Calculated properties

formula	symmetry	functional	remark	mixing enthalpy with respect to Pm SnGe$_{5}$N$_{8}$ and Pm SnSi$_{5}$N$_{8}$ [meV/atom]
ordered Sn$_{0.5}$Si$_{1.5}$GeN$_{4}$	Pm, No. 6	DFT-LDA	doubtful: it includes the strain energy of another functional's geometry	11.11